First-principles data

1. NaAuF4 (space group C2/m): r²SCAN (remark: doubtful: two programs disagree under PBEsol) a-axis length 7.296 Å
2. Co3 Fe2 Mn1 (space group #123), +1.2% biaxial strain in the (110) plane: HISS net spin moment 2.4 μB/atom